MgZnYSi2 (Pmmm, No. 47); PET-MAD-S 1.6 (machine-learned potential); cell volume per atom: 18.4 Å^3/atom
Zn2SnGeAs4 (I-4); DFT (r2SCAN); cell volume per atom: 23.9 Å^3/atom
TiPdCuAu (I-4m2, No. 119); DFT (PBEsol); compression modulus: 182 GPa
La2Br4ICl (Amm2, No. 38), [010], [100] shear strain component = +3.6%; DFT (PBEsol); calculated lowest direct band-gap energy E_dir: 2.374 eV